Calculated properties

At the DFT (r2SCAN) level, Pr2O2S (P-3m1, #164) shows a max. phonon frequency of 528 cm^-1, a highest long-wavelength LO phonon frequency ωLO of 527 cm^-1, an average phonon frequency ⟨ω⟩ of 254 cm^-1, a Debye characteristic temperature from the first moment of the phonon spectrum of 488 K, a largest frequency gap in the phonon band structure of 0 cm^-1 and a vibrational energy at 0 K of 47.3 meV/atom. According to r2SCAN+rVV10, GaSe2 (P-1) has a max. phonon frequency of 321 cm^-1, an average phonon frequency ⟨ω⟩ of 153 cm^-1, a Debye characteristic temperature from the first moment of the phonon spectrum of 294 K, a largest frequency gap in the phonon band structure of 23 cm^-1, a vibrational energy at 0 K of 28.5 meV/atom and a constant-volume specific heat (Cv, 298 K) of 0.310 J/(g K). According to r2SCAN+rVV10, PrBr3 (P6_3/m, #176) has a max. phonon frequency of 190 cm^-1, a highest long-wavelength LO phonon frequency ωLO of 190 cm^-1, an average phonon frequency ⟨ω⟩ of 113 cm^-1, a Debye characteristic temperature from the first moment of the phonon spectrum of 216 K, a largest frequency gap in the phonon band structure of 0 cm^-1 and a vibrational energy at 0 K of 21.0 meV/atom. At the DFT (r2SCAN) level, Sr2GeO4 (Pna2_1, #33) shows a max. phonon frequency of 819 cm^-1, a highest long-wavelength LO phonon frequency ωLO of 819 cm^-1, an average phonon frequency ⟨ω⟩ of 314 cm^-1, a Debye characteristic temperature from the first moment of the phonon spectrum of 602 K, a largest frequency gap in the phonon band structure of 227 cm^-1 and a vibrational energy at 0 K of 58.3 meV/atom. According to r2SCAN+rVV10, molybdite (MoO3) has a max. phonon frequency of 1061 cm^-1, a highest long-wavelength LO phonon frequency ωLO of 1061 cm^-1, an average phonon frequency ⟨ω⟩ of 413 cm^-1, a Debye characteristic temperature from the first moment of the phonon spectrum of 793 K, a largest frequency gap in the phonon band structure of 20 cm^-1 and a vibrational energy at 0 K of 76.9 meV/atom. Experiment gives it a Debye temperature of 340 K (calorimetric, specific heat). According to DFT (r2SCAN), matlockite-type SrBrF has a max. phonon frequency of 362 cm^-1, a highest long-wavelength LO phonon frequency ωLO of 362 cm^-1, an average phonon frequency ⟨ω⟩ of 157 cm^-1, a Debye characteristic temperature from the first moment of the phonon spectrum of 301 K, a largest frequency gap in the phonon band structure of 21 cm^-1 and a vibrational energy at 0 K of 29.2 meV/atom. According to r2SCAN+U, Sr2CoRuO6 (C2/m, #12) has a max. phonon frequency of 763 cm^-1, an average phonon frequency ⟨ω⟩ of 312 cm^-1, a Debye characteristic temperature from the first moment of the phonon spectrum of 598 K, a largest frequency gap in the phonon band structure of 66 cm^-1, a vibrational energy at 0 K of 57.9 meV/atom and a constant-volume specific heat (Cv, 298 K) of 0.468 J/(g K). At the DFT (r2SCAN) level, SnAs2O4 (P2_1/c, #14) shows a max. phonon frequency of 799 cm^-1, an average phonon frequency ⟨ω⟩ of 319 cm^-1, a Debye characteristic temperature from the first moment of the phonon spectrum of 612 K, a largest frequency gap in the phonon band structure of 46 cm^-1, a vibrational energy at 0 K of 59.4 meV/atom and a constant-volume specific heat (Cv, 298 K) of 0.415 J/(g K). According to DFT (r2SCAN), ScAgGe (P-62m, #189) (remark: may be too low, without LO-TO splitting) has a max. phonon frequency of 237 cm^-1. According to r2SCAN+rVV10, BaEr2Se4 (Pnma) has a max. phonon frequency of 221 cm^-1, a highest long-wavelength LO phonon frequency ωLO of 221 cm^-1, an average phonon frequency ⟨ω⟩ of 121 cm^-1, a Debye characteristic temperature from the first moment of the phonon spectrum of 232 K, a largest frequency gap in the phonon band structure of 0 cm^-1 and a vibrational energy at 0 K of 22.5 meV/atom. At the DFT (r2SCAN) level, CsCl-type LaMg shows a max. phonon frequency of 203 cm^-1, an average phonon frequency ⟨ω⟩ of 125 cm^-1, a Debye characteristic temperature from the first moment of the phonon spectrum of 240 K, a largest frequency gap in the phonon band structure of 48 cm^-1, a vibrational energy at 0 K of 23.3 meV/atom and a constant-volume specific heat (Cv, 298 K) of 0.295 J/(g K). At the DFT (r2SCAN) level, K2VO2(PO4) (P21/c) shows a max. phonon frequency of 1211 cm^-1, a highest long-wavelength LO phonon frequency ωLO of 1211 cm^-1, an average phonon frequency ⟨ω⟩ of 408 cm^-1, a Debye characteristic temperature from the first moment of the phonon spectrum of 783 K, a largest frequency gap in the phonon band structure of 232 cm^-1 and a vibrational energy at 0 K of 75.9 meV/atom. According to r2SCAN+rVV10, RbCuThS3 (Cmcm) has a max. phonon frequency of 347 cm^-1, an average phonon frequency ⟨ω⟩ of 165 cm^-1, a Debye characteristic temperature from the first moment of the phonon spectrum of 316 K, a largest frequency gap in the phonon band structure of 46 cm^-1, a vibrational energy at 0 K of 30.7 meV/atom and a constant-volume specific heat (Cv, 298 K) of 0.294 J/(g K). According to DFT (r2SCAN), Ba4Ga2O7 (P2_1/c, #14) has a max. phonon frequency of 697 cm^-1, a highest long-wavelength LO phonon frequency ωLO of 697 cm^-1, an average phonon frequency ⟨ω⟩ of 256 cm^-1, a Debye characteristic temperature from the first moment of the phonon spectrum of 491 K, a largest frequency gap in the phonon band structure of 151 cm^-1 and a vibrational energy at 0 K of 47.6 meV/atom. At the DFT (r2SCAN) level, Na6BeS4 (P63mc) shows a max. phonon frequency of 492 cm^-1, a highest long-wavelength LO phonon frequency ωLO of 492 cm^-1, an average phonon frequency ⟨ω⟩ of 204 cm^-1, a Debye characteristic temperature from the first moment of the phonon spectrum of 392 K, a largest frequency gap in the phonon band structure of 112 cm^-1 and a vibrational energy at 0 K of 38.0 meV/atom. According to DFT (r2SCAN), antiperovskite Mn3ZnN (Pm-3m, #221) has a max. phonon frequency of 633 cm^-1, an average phonon frequency ⟨ω⟩ of 264 cm^-1, a Debye characteristic temperature from the first moment of the phonon spectrum of 506 K, a largest frequency gap in the phonon band structure of 125 cm^-1, a vibrational energy at 0 K of 49.1 meV/atom and a constant-volume specific heat (Cv, 298 K) of 0.435 J/(g K). According to DFT (r2SCAN), TiSi2O6 (C2/c, #15) has a max. phonon frequency of 1197 cm^-1, a highest long-wavelength LO phonon frequency ωLO of 1197 cm^-1, an average phonon frequency ⟨ω⟩ of 515 cm^-1, a Debye characteristic temperature from the first moment of the phonon spectrum of 989 K, a largest frequency gap in the phonon band structure of 0 cm^-1 and a vibrational energy at 0 K of 95.8 meV/atom. At the DFT (r2SCAN) level, Bi2O(PO4) (C2/c, #15) shows a max. phonon frequency of 1112 cm^-1, a highest long-wavelength LO phonon frequency ωLO of 1112 cm^-1, an average phonon frequency ⟨ω⟩ of 380 cm^-1, a Debye characteristic temperature from the first moment of the phonon spectrum of 729 K, a largest frequency gap in the phonon band structure of 294 cm^-1 and a vibrational energy at 0 K of 70.6 meV/atom. At the DFT (r2SCAN) level, Cu2Ga2SeS3 (C2, #5) shows a max. phonon frequency of 378 cm^-1, a highest long-wavelength LO phonon frequency ωLO of 378 cm^-1, an average phonon frequency ⟨ω⟩ of 201 cm^-1, a Debye characteristic temperature from the first moment of the phonon spectrum of 386 K, a largest frequency gap in the phonon band structure of 42 cm^-1 and a vibrational energy at 0 K of 37.4 meV/atom. At the r2SCAN+rVV10 level, LaCuTe2 (P2/m, #10) shows a max. phonon frequency of 175 cm^-1, a highest long-wavelength LO phonon frequency ωLO of 170 cm^-1, an average phonon frequency ⟨ω⟩ of 106 cm^-1, a Debye characteristic temperature from the first moment of the phonon spectrum of 203 K, a largest frequency gap in the phonon band structure of 0 cm^-1 and a vibrational energy at 0 K of 19.7 meV/atom. At the DFT (r2SCAN) level, NdTaO4 (P2/c) shows a max. phonon frequency of 827 cm^-1, a highest long-wavelength LO phonon frequency ωLO of 827 cm^-1, an average phonon frequency ⟨ω⟩ of 354 cm^-1, a Debye characteristic temperature from the first moment of the phonon spectrum of 679 K, a largest frequency gap in the phonon band structure of 0 cm^-1 and a vibrational energy at 0 K of 65.8 meV/atom. According to r2SCAN+rVV10, Cs3Sr2PaS6 (C2/m, #12) has a max. phonon frequency of 324 cm^-1, an average phonon frequency ⟨ω⟩ of 146 cm^-1, a Debye characteristic temperature from the first moment of the phonon spectrum of 280 K, a largest frequency gap in the phonon band structure of 17 cm^-1, a vibrational energy at 0 K of 27.2 meV/atom and a constant-volume specific heat (Cv, 298 K) of 0.285 J/(g K). At the DFT (r2SCAN) level, Ti3Nb2C4 (C2/m, #12) shows a max. phonon frequency of 705 cm^-1, an average phonon frequency ⟨ω⟩ of 411 cm^-1, a Debye characteristic temperature from the first moment of the phonon spectrum of 788 K, a largest frequency gap in the phonon band structure of 114 cm^-1, a vibrational energy at 0 K of 76.4 meV/atom and a constant-volume specific heat (Cv, 298 K) of 0.426 J/(g K). At the DFT (r2SCAN) level, CsC10 (Im-3, #204) shows a max. phonon frequency of 1512 cm^-1.